Calculated properties

Q: What does PET-OMat-S (machine-learned potential) give for Cd₆Te₅Se (space group Cm)?
A: The bulk elastic modulus is 36 GPa.

Task: estimate the DFT (PBEsol) result for SnAsTe₃ (space group P2₁/m).
Answer: lattice parameter a 7.343 Å, unit-cell parameter b 4.039 Å, cell parameter along the c axis 10.52 Å, ρ 6.321 g/cc, mean NN distance 2.858 Å and conventional-cell β 103.9 degrees

Q: What does r2SCAN meta-GGA give for a neutral missing Cu atom in Hf₄CuGa (space group P4/mcc) (24-atom cell)?
A: The mean radial displacement of the defect's first coordination shell (positive outward) is -0.004 Å and the maximum atomic displacement in the host lattice is 0.080 Å.

Task: estimate the PET-OMat-S (machine-learned potential) result for an Au-for-Ti substitution in NiAs-type TiS (1 in 18).
Answer: substitutional energy 4.41 eV

Task: estimate the optB88-vdW result for a two-dimensional crystal of ordered MoSe₁.₅Te₀.₅ (space group C2/m) (1 layer).
Answer: harmonic average of the effective mass of holes over crystal directions 0.725 mₑ

Task: estimate the HSE06 hybrid DFT result for a (110)-oriented RhPt₅Pd₄ surface (space group P4/mmm) (5.8 Å film) (remark: doubtful: it includes the strain energy of another functional's geometry).
Answer: γ_surf 1.88 J m-2

Task: estimate the BLYP result for a neutral Mo vacancy in HfWMo2Si8 (space group Cmmm) (24-atom cell, from the pure elements) (remark: doubtful: it includes the strain energy of another functional's geometry).
Answer: E_form 3.03 eV

Task: estimate the MACE-MPA-0 (machine-learned potential) result for a neutral missing Mg atom in BaMgAg (space group P4/nmm) (24-atom cell, from the pure elements).
Answer: E_form 0.85 eV

Task: estimate the HSE06 hybrid DFT result for an Au-for-Ir substitution (14-fold site) in Sc₂Ir₅P₂ (space group P4/mmm) (1 in 20).
Answer: substitutional energy 0.10 eV

Task: estimate the SOGGA result for a neutral In vacancy (site 2 of 5) in La2CuIn7 (space group P4mm) (30-atom cell, from the pure elements) (remark: doubtful: it includes the strain energy of another functional's geometry).
Answer: E_form 0.06 eV

Task: estimate the rev-vdW-DF2 result for Sc₄ZrPd₅ (space group P4/mmm).
Answer: electronic DOS in a window of about ±0.2 eV centered on the Fermi energy 0.789 states/eV per atom

Q: What does r2SCAN meta-GGA give for the (0001) surface of V4Cr2Mn3 (space group P-3m1) (14.9 Å film)?
A: The electronic DOS in a window of about ±0.2 eV centered on the Fermi energy is 0.773 states/eV per atom.

Task: estimate the HSEsol result for a (110)-oriented Mo₄Cr₅ surface (space group I4/mmm) (12.6 Å film).
Answer: electronic DOS in a window of about ±0.2 eV centered on the Fermi energy 0.555 states/eV per atom

Q: What does DFT (PBEsol) give for a (112̄0)-oriented Sc₄SnC₂Se surface (space group P6̄m2) (5.1 Å film)?
A: The ionization potential is 3.50 eV.

Task: estimate the PET-OMAD-S (machine-learned potential) result for SnGe4S3Te2 (space group R3m).
Answer: E_f -0.21 eV atom⁻¹

Q: What does r2SCAN meta-GGA give for AgNiS₂ (space group P6₃/mmc)?
A: The lattice parameter a is 3.362 Å, the cell parameter along the c axis is 14.30 Å, the ρ is 5.473 g/cc, the mean NN distance is 2.305 Å and the minimum interatomic distance is 2.280 Å.

Q: What does MACE-MPA-0 (machine-learned potential) give for Au₃Ga₂Al (space group Pmmn) (remark: without LO-TO splitting)?
A: The highest Γ-point phonon frequency is 283 cm⁻¹.

Q: What does r2SCAN meta-GGA give for an In-for-Al substitution (10-fold site) in Zr₂Al₃ (space group Fdd2) (1 in 18)?
A: The lattice parameter a is 9.620 Å, the unit-cell parameter b is 14.02 Å, the cell parameter along the c axis is 5.579 Å, the mean dopant–neighbour distance over the 10 closest atoms is 2.935 Å and the lattice volume change on a per-atom basis is 1.010 %.

Q: What does r2SCAN meta-GGA give for a S-for-Sb substitution in InSb (space group P3m1) (1 in 18) (remark: doubtful)?
A: The substitutional energy is -0.22 eV.

Task: estimate the r2SCAN+D3(BJ)-ATM result for a neutral missing Zn atom in Cu₇Zn (space group Fm3̄m) (32-atom cell, Cu-rich).
Answer: E_form 1.21 eV

Task: estimate the r2SCAN meta-GGA result for a neutral missing Y atom in Y₂RhGa₆ (space group P3̄) (27-atom cell, from the pure elements).
Answer: E_form 2.95 eV

Q: What does r2SCAN+D3(BJ) give for neutral Se on the S site (site 1 of 2) in TiSn₄S₂Se₈ (space group P3m1) (60-atom cell)?
A: The mean radial displacement of the defect's first coordination shell (positive outward) is 0.022 Å.

Q: What does DFT-LDA give for a neutral missing Ge atom (next to 2 Ge and 2 Si) in ordered Si₀.₅Ge₀.₅ (space group R3) (32-atom cell, Ge-rich) (remark: doubtful: it includes the strain energy of another functional's geometry)?
A: The E_form is 1.59 eV.

Q: What does r2SCAN meta-GGA give for a Pb-for-Ti substitution in L12 TiRh₃ (1 in 8)?
A: The electronic DOS in a window of about ±0.4 eV centered on the Fermi energy is 0.812 states/eV per atom.

Q: What does HISS+SOC give for a (101̄0)-oriented film of Sr₆RhSb₂ (about 8 Å thick (on the ordered crystal's own axes), with Ba for the outermost Sr)?
A: The work function Φ is 2.16 eV.

Task: estimate the SevenNet-l3i5 (machine-learned potential) result for a Cu-for-Ag substitution in La₆AgGa (space group C2/m) (1 in 4) (remark: doubtful: it relaxed to a cell whose proportions differ from the given one's by over 8%).
Answer: substitutional energy 0.16 eV

Task: estimate the r2SCAN meta-GGA result for Fe₆Co (space group I4/mmm).
Answer: computed band gap 0.00 eV

Task: estimate the r2SCAN+SOC result for Y₄AuAl₃ (space group P4/mmm) (remark: doubtful: it includes the strain energy of another functional's geometry).
Answer: E_f -0.57 eV atom⁻¹

Task: estimate the DFT (PBEsol) result for In substituting for Al in NiCu2Al (space group P4/mmm) (1 in 8).
Answer: electronic DOS in a window of about ±0.4 eV centered on the Fermi energy 0.423 states/eV per atom

Task: estimate the HSE06 hybrid DFT result for a (112̄0)-oriented HgAsP surface (space group P3m1) (5.2 Å film).
Answer: computed band gap 1.25 eV

Q: What does HSEsol give for the (010) surface of BeHg4Te5 (space group Cm) (6.7 Å film)?
A: The ionization potential is 5.46 eV.

Task: estimate the rev-vdW-DF2 result for a Hf-for-Ir substitution in alpha-Li₂IrO₃ (1 in 6) (remark: doubtful: it includes the strain energy of another functional's geometry).
Answer: substitutional energy -8.20 eV